Calculated properties

Q: What does rSCAN give for NaLi3Cl4 (Pm-3m, cubic) (remark: doubtful: it includes the strain energy of another functional's geometry)?
A: The energy of mixing from LiCl and NaCl in the Fm-3m structure is 30.72 meV/atom.